| compound | space group | system | functional | remark | result |
|---|---|---|---|---|---|
| YTaN2O | Pnma, orthorhombic | (110) facet, slab thickness = 9.2 Å | r2SCAN | - | surface energy 1.94 J/m² |
| SnGeSe2Te2 | P1, triclinic | - | LDA | doubtful: it includes the strain energy of another functional's geometry | GeSeTe–SnSeTe mixing energy (C2 endmembers as reference) 14.60 meV per atom |